Calculations on a Mg-vacancy complex (V_C–Mg_C) in carbon (space group Fd3̄m) (charge -2, spin 1, about D3d symmetry, nucleus: C with 4 C at 1.53 to 1.55 Å, 2.42 Å from the atom with the most spin, mean of 12 alike) with HSE yield a principal ¹³C hyperfine coupling constant of smallest magnitude of 4.29 MHz, a ¹³C hyperfine principal value A2 (intermediate in magnitude) of 4.34 MHz, a ¹³C hyperfine tensor eigenvalue with the largest absolute value of 7.81 MHz and a core spin-polarisation contribution to the ¹³C Fermi contact term of -1.07 MHz.